First-principles data

* rock-salt sodium chloride: GGA-PBE arithmetic mean of the Voigt and Reuss shear moduli 14.65 GPa, VRH Young's modulus 36.63 GPa, elastic constant C11 49.86 GPa, elastic constant C12 11.78 GPa, elastic constant C44 12.28 GPa, isotropic Poisson ratio (VRH) 0.251; vs measured: shear modulus 15 GPa (halite), Young's modulus 40 GPa (rock salt), C11 49 GPa (rock salt), C12 12.4 GPa (cubic, single crystal), C44 12.7 GPa (295 K), Poisson's ratio 0.252 (rock salt, 295 K, Hill average of measured single-crystal constants, ultrasonic pulse)
* Mg4ZnO5 in C2/m: MACE-MPA-0 (machine-learned potential) arithmetic mean of the Voigt and Reuss shear moduli 99.84 GPa, VRH Young's modulus 245.7 GPa
* C3N2Nb4Ta in No. 38: PET-MAD-S 1.6 (machine-learned potential) arithmetic mean of the Voigt and Reuss shear moduli 135.8 GPa, VRH Young's modulus 344.5 GPa, ω_max(Γ) of the simulation cell 579.6 cm⁻¹, mixing energy relative to Nb4TaN5 and Nb4TaC5 in the Amm2 structure -60.72 meV atom⁻¹
* Ba2GaVO6 in Fm-3m: PET-MAD-S 1.6 (machine-learned potential) arithmetic mean of the Voigt and Reuss shear moduli 104.6 GPa, VRH Young's modulus 260.3 GPa, elastic constant C11 265.2 GPa, elastic constant C12 122.1 GPa, elastic constant C44 134.9 GPa
* Mn2Fe3 in C2/m: MEAM (force field) arithmetic mean of the Voigt and Reuss shear moduli 43.93 GPa, VRH Young's modulus 120.1 GPa, isotropic Poisson ratio (VRH) 0.367, polycrystalline P-wave velocity 5.220 km/s, transverse wave speed c_T in a polycrystalline solid 2.396 km/s, Debye temperature Θ_D from the average sound velocity 350.7 K
* N2OSiTi in No. 4: SevenNet-l3i5 (machine-learned potential) arithmetic mean of the Voigt and Reuss shear moduli 43.03 GPa, VRH Young's modulus 114.4 GPa, ω_max(Γ) of the simulation cell 919.6 cm⁻¹, isotropic Poisson ratio (VRH) 0.329, polycrystalline P-wave velocity 7.815 km/s, transverse wave speed c_T in a polycrystalline solid 3.945 km/s
* ordered Al0.5Ga0.5As0.75Sb0.25 in No. 25: GGA-PBEsol arithmetic mean of the Voigt and Reuss shear moduli 37.63 GPa, VRH Young's modulus 94.71 GPa, ω_max(Γ) of the simulation cell 359.9 cm⁻¹, mixing energy relative to Al4As3Sb and Ga4As3Sb in the Pmm2 structure 3.973 meV atom⁻¹, isotropic Poisson ratio (VRH) 0.259, Vickers hardness H_V from an empirical formula 5.682 GPa
* AgLi4Na3S4 in No. 215: SevenNet-0 (machine-learned potential) arithmetic mean of the Voigt and Reuss shear moduli 12.03 GPa, VRH Young's modulus 32.62 GPa, ω_max(Γ) of the simulation cell 302.9 cm⁻¹, mixing energy relative to NaLiS and AgLiS in the F-43m structure -7.637 meV atom⁻¹, isotropic Poisson ratio (VRH) 0.356, polycrystalline P-wave velocity 4.781 km/s